First-principles data

Crystal & Space group & Case & Functional & Remark & Metastable (−1/−2) charge transition level above the VBM [eV] & Metastable (−1/−2) charge transition level below the CBM [eV] \\
\hline
monoclinic ordered Hf0.5Zr0.5O2 & Pc, #7 & Al_Hf–La_Zr complex, modeled as an ordered alloy & HSE06 & Al_Hf–La_Zr can rearrange into a lower defect & 1.28 & 4.30 \\